Calculated properties

W in the Al matrix (T = 700 K) / r2SCAN meta-GGA / volume added per dissolved atom: -2.80 Å³
Tc in the Al matrix (T = 600 K) / r2SCAN meta-GGA / volume added per dissolved atom: -6.05 Å³
Y in the Al matrix (T = 400 K) / r2SCAN meta-GGA / volume added per dissolved atom: 18.1 Å³
Ti in the Al matrix (T = 700 K) / r2SCAN meta-GGA / volume added per dissolved atom: 0.867 Å³